Computed values

Formula & System & Functional & Remark & Stable defect charge from VBM to CBM of amorphous InGaZnO$_4$ [e] \\
\hline
Al replacing Ga near the interface of an amorphous Al$_2$O$_3$ layer on amorphous InGaZnO$_4$ & d = 0.4 Å from interface 1 into a-InGaZnO$_4$, local coordination 4 × O & r²SCAN & one site in one model; shallow levels aren't counted & 0.00 \\